Q: What does transition-state theory on r2SCAN+rVV10 give for the reaction O-H* + Mo(NtBu)2(NMe2)2 → O-Mo(NtBu)2(NMe2)* + HNMe2 (Mo(NtBu)2(NMe2)2 = bis(tert-butylimido)bis(dimethylamido)molybdenum) on OH-terminated a-MoO3 (4.1 OH/nm²) as a model for molybdenum native oxide (1.46 nm² slab cell, gas phase at 10 Pa) (remark: this method missed its lab check on sticking probabilities; an upper limit; no saddle was found; one patch of a glass that a learned potential made)?
A: The log10 of the reaction probability at 250 °C is 0.0.

Task: estimate the transition-state theory on HSE06-D3(BJ)//r2SCAN+rVV10 result for the reaction O-H* + HfCp2Cl2 → O-Hf(C5H5)2Cl* + HCl (HfCp2Cl2 = dichlorobis(cyclopentadienyl)hafnium) on amorphous Al2O3 with 7.2 OH/nm² (1.11 nm² slab cell, gas phase at 10 Pa) (remark: r2SCAN+rVV10 missed its lab check on sticking probabilities; no saddle was found; one patch of a glass that a learned potential made; the slab has a lower form; with estimated vibrations).
Answer: log10 of the reaction probability at 250 °C 0.0

Task: estimate the transition-state theory with Eckart tunneling on ωB97M-V//ωB97X-D3(BJ) result for the reaction of SiCl(CH3)3 with HCOOH to form SiCl(CH3)2(OCHO) and CH4 in the gas phase (remark: this method missed its lab check on rates).
Answer: log10 of the reaction efficiency k/k_coll at 100 °C in the high-pressure limit -26.8, log10 of the reaction efficiency k/k_coll at 200 °C in the high-pressure limit -22.4, log10 of the reaction efficiency k/k_coll at 300 °C in the high-pressure limit -19.6 and log10 of the reaction efficiency k/k_coll at 400 °C in the high-pressure limit -17.5

Q: What does transition-state theory with Eckart tunneling on ωB97M-V//ωB97X-D3(BJ) give for gas-phase abstraction from AlH(CH3)2 by NH2 to form Al(CH3)2 and NH3 (remark: in ωB97M-V at 300 °C it's limited by collisions, so only an upper bound; overstated, as the saddle lies below the reactants)?
A: The log10 of the reaction efficiency k/k_coll at 100 °C in the high-pressure limit is 0.0, the log10 of the reaction efficiency k/k_coll at 200 °C in the high-pressure limit is 0.0, the log10 of the reaction efficiency k/k_coll at 300 °C in the high-pressure limit is 0.0 and the log10 of the reaction efficiency k/k_coll at 400 °C in the high-pressure limit is 0.0.

Q: What does transition-state theory with Eckart tunneling on ωB97M-V//ωB97X-D3(BJ) give for the gas-phase abstraction Pt(CH3)3Cp + H → Pt(CH2)(CH3)2Cp + H2 (remark: not checked against measurements)?
A: The log10 of the reaction efficiency k/k_coll at 100 °C in the high-pressure limit is -6.6, the log10 of the reaction efficiency k/k_coll at 200 °C in the high-pressure limit is -5.8, the log10 of the reaction efficiency k/k_coll at 300 °C in the high-pressure limit is -5.3 and the log10 of the reaction efficiency k/k_coll at 400 °C in the high-pressure limit is -4.9.

Q: What does transition-state theory on rev-vdW-DF2//r2SCAN+rVV10 give for the reaction Hf(NO3)4 → HfN4O12* (with its ring open) at a full inhibitor layer of bis(dimethylamino)dimethylsilane (bound by SiMe2(NMe2)2 → SiC4H12N* + C2H6N*; 1.3 per nm²), less one molecule per cell, on W (110), bare (1.48 nm² slab cell, gas phase at 10 Pa) (remark: not checked against measurements; an upper limit; with estimated vibrations)?
A: The log10 of the reaction probability at 250 °C is 0.0.

Task: estimate the transition-state theory on optB88-vdW//r2SCAN+rVV10 result for the reaction MoCp2H2 → MoH2(C5H5)* + C5H5* (MoCp2H2 = bis(cyclopentadienyl)dihydridomolybdenum) at a full inhibitor layer of aniline (bound by aniline → C6H6N* + ½ H2; 4.5 per nm²) on bare TiN(100) (1.78 nm² cell, gas at 10 Pa) (remark: not checked against measurements; from a constrained structure, not a true saddle; the inhibitors move aside, over an unknown barrier; with estimated vibrations).
Answer: log10 of the reaction probability at 250 °C -41.6

Q: What does transition-state theory with Eckart tunneling on ωB97M-V//ωB97X-D3(BJ) give for the gas-phase ligand-exchange reaction WCl6 + AlH3 → WHCl5 + AlH2Cl (remark: not checked against measurements; part of the path wasn't followed, so the barrier may be higher)?
A: The log10 of the reaction efficiency k/k_coll at 100 °C in the high-pressure limit is -5.1, the log10 of the reaction efficiency k/k_coll at 200 °C in the high-pressure limit is -4.7, the log10 of the reaction efficiency k/k_coll at 300 °C in the high-pressure limit is -4.4 and the log10 of the reaction efficiency k/k_coll at 400 °C in the high-pressure limit is -4.2.

Q: What does transition-state theory on optB88-vdW//r2SCAN+rVV10 give for the reaction MoOF4 → MoOF3* + F* at a full inhibitor layer of (dimethylamino)trimethylsilane (bound by SiMe3(NMe2) → SiC5H14N* + ½ H2; 2.0 per nm²), less one molecule per cell, on Mo (110), bare (1.54 nm² slab cell, gas phase at 10 Pa) (remark: not checked against measurements; an upper limit; with estimated vibrations)?
A: The log10 of the reaction probability at 400 °C is 0.0.

Q: What does transition-state theory on HSE06-D3(BJ)//r2SCAN+rVV10 give for the reaction MoCl5 → MoCl4* + Cl* (with one of the surface's O pulled off it and onto the Mo in the product's settled form) on amorphous Ta2O5 with 4.7 OH/nm² (1.27 nm² slab cell, gas phase at 10 Pa) (remark: r2SCAN+rVV10 missed its lab check on sticking probabilities; a higher saddle may lie on the way; an upper limit; no saddle was found; one patch of a glass that a learned potential made; other bonds change too; the slab has a lower form)?
A: The log10 of the reaction probability at 250 °C is 0.0.

Q: What does transition-state theory on HSE06-D3(BJ)//r2SCAN+rVV10 give for the reaction OH* + Hthd → thd* + H2O (Hthd = 2,2,6,6-tetramethyl-3,5-heptanedione (enol)) on amorphous HfO2 with 6.7 OH/nm² (2.39 nm² slab cell, gas phase at 10 Pa) (remark: r2SCAN+rVV10 missed its lab check on sticking probabilities; no saddle was found; one patch of a glass that a learned potential made; with estimated vibrations)?
A: The log10 of the reaction probability at 250 °C is 0.0.

Task: estimate the transition-state theory on rev-vdW-DF2//r2SCAN+rVV10 result for the reaction SiH2(NEt2)2 → SiH(NEt2)2* + H* (SiH2(NEt2)2 = bis(diethylamino)silane) on bare Ru(0001) (1.57 nm² cell, gas at 10 Pa) (remark: this method missed its lab check on sticking probabilities; an upper limit; no saddle was found).
Answer: log10 of the reaction probability at 250 °C 0.0

Task: estimate the transition-state theory with Eckart tunneling on ωB97M-V//ωB97X-D3(BJ) result for the abstraction Nb(CH3)3Cl2(g) + H(g) → Nb(CH3)3Cl(g) + HCl(g) (remark: not checked against measurements).
Answer: log10 of the reaction efficiency k/k_coll at 100 °C in the high-pressure limit -5.6, log10 of the reaction efficiency k/k_coll at 200 °C in the high-pressure limit -4.8, log10 of the reaction efficiency k/k_coll at 300 °C in the high-pressure limit -4.3 and log10 of the reaction efficiency k/k_coll at 400 °C in the high-pressure limit -3.8

Q: What does transition-state theory with Eckart tunneling on ωB97M-V//ωB97X-D3(BJ) give for the gas-phase silylation Al(CH3CH(CH3)O)(CH3)2 + SiH4 → Al(SiH3)(CH3)2 + CH3CH(CH3)OH (remark: not checked against measurements)?
A: The log10 of the reaction efficiency k/k_coll at 100 °C in the high-pressure limit is -22.3, the log10 of the reaction efficiency k/k_coll at 200 °C in the high-pressure limit is -18.5, the log10 of the reaction efficiency k/k_coll at 300 °C in the high-pressure limit is -16.0 and the log10 of the reaction efficiency k/k_coll at 400 °C in the high-pressure limit is -14.2.

Q: What does transition-state theory on rev-vdW-DF2//r2SCAN+rVV10 give for the reaction O-H* + Hf(NEtMe)4 → O-Hf(NEtMe)3* + HNEtMe (Hf(NEtMe)4 = tetrakis(ethylmethylamido)hafnium) on Cu2O(100) with bridging OH at an areal density of 5.6/nm², standing in for copper's native oxide (1.43 nm² slab cell, gas phase at 10 Pa) (remark: this method missed its lab check on sticking probabilities; an upper limit; no saddle was found)?
A: The log10 of the reaction probability at 250 °C is 0.0.

Q: What does transition-state theory on r2SCAN+rVV10 give for the reaction [C2H3O2]* + MoCl5 → Cl* + [C2H3O2]MoCl4* at a full inhibitor layer of acetic acid (bound by AcOH → C2H3O2* + ½ H2; 7.2 per nm²) on Pt (111), bare (1.67 nm² slab cell, gas phase at 10 Pa) (remark: not checked against measurements; an unconfirmed saddle; each molecule is taken to wait as the bound ion; with estimated vibrations)?
A: The log10 of the reaction probability at 400 °C is -16.5.